YBiO4 (P2/c), (111) surface, half a plane of O termination above O, half a plane of O and O by r²SCAN → occupied surface-state energy relative to the VBM 1.10 eV, directionally averaged tensile surface stress -0.2 N/m
Ba2Mg(BO3)2 (R-3m), (01-18) surface, 2 O termination above B by r²SCAN → occupied surface-state energy relative to the VBM 0.43 eV, bulk CBM minus lowest unoccupied surface-state energy 1.78 eV, directionally averaged tensile surface stress 0.2 N/m
BaCaSn2O6 (Pmn2_1), (010) surface, 2 O termination above BaSn2O by r²SCAN → occupied surface-state energy relative to the VBM 0.36 eV, bulk CBM minus lowest unoccupied surface-state energy 0.18 eV, directionally averaged tensile surface stress 1.4 N/m
Sr6YRh(BO3)6 (R-3), (3-2-12) surface, ending in O over O, O and O by r²SCAN → occupied surface-state energy relative to the VBM 1.07 eV, bulk CBM minus lowest unoccupied surface-state energy 0.95 eV, directionally averaged tensile surface stress 0.2 N/m
BaLaBi2S6 (P2_1/c), (011) surface, S termination above S and Bi by r²SCAN+rVV10 → occupied surface-state energy relative to the VBM 0.34 eV, bulk CBM minus lowest unoccupied surface-state energy 0.38 eV, directionally averaged tensile surface stress -0.4 N/m
Sr2VN3 (C2/c), (001) surface, N termination above Sr by r²SCAN → occupied surface-state energy relative to the VBM 0.14 eV, directionally averaged tensile surface stress 1.3 N/m
Ba(NO3)Cl (Pnma), (001) surface, O termination above N by r²SCAN → occupied surface-state energy relative to the VBM 0.17 eV, directionally averaged tensile surface stress 0.6 N/m
Na2(NH3)2B12H12 (P-3m1), (01-11) surface, ending in half a plane of H over half a plane of H and H2B by r²SCAN+rVV10 → occupied surface-state energy relative to the VBM 0.11 eV, directionally averaged tensile surface stress 0.0 N/m